Simulation summary

Crystal & Symmetry & Functional & Remark & Energy of mixing from TaP2 and TaAs2 in the C2/m structure [meV/atom] \\
\hline
Ta$_{4}$As$_{5}$P$_{3}$ & P1 & SCAN & doubtful: it includes the strain energy of another functional's geometry & 13.07 \\